Calculated properties

SrPd2Zn9 [I41/amd]
functional: DFT (r2SCAN)
energy width ΔE of the hyperbolic window: 0.00 eV
average interband ε₂ between 800 and 2500 nm: 57